Calculated properties

When a C atom (in C4H12N2Si; bonded to 3 H and N; one of 3 alike) of the adsorbed product of the step O-SiH(NMe2)2* + H → O-SiH(NMe2)(NMeCH2)* + H2 (earlier: SiH(NMe2)3 binds at O-H and loses NMe2 as HNMe2) on hydroxylated α-cristobalite SiO2(101) (single silanols, 4.9 OH/nm²) (θ = 0.61 nm⁻²) is calculated with r²SCAN on r²SCAN+rVV10 geometries (remark: the product may have lower forms), the Bader charge of C (ground state) is 0.38 e, the Bader charge of C (with the core hole, counting its charge) is -0.74 e, the adsorbate's gain of Bader electrons with the core hole (which overstates the charge transfer) is 0.07 and the range of the initial-state C 1s shifts over the like atoms (highest less lowest) is 0.37 eV.